DFT results

Cu2AlGaSSe3 (P1) was studied in MN15-L, where its calculated band gap Eg equals 1.6 eV.
LaRuIrAsP (C222) was studied in HSE06, where its calculated band gap Eg equals 0.0 eV.